{"compound": "SbAsO₃", "system": "neutral As antisite on the Sb site (As_Sb) in a sheet, supercell size: 30 atoms", "method": "DFT-LDA", "remark": "doubtful", "electron affinity [eV]": 2.13}